Simulation summary

At the DFT (r2SCAN) level, the (10-10) surface of V4Au2CN in P-3m1 (7.6 Å film) shows an electron work function of 3.58 eV.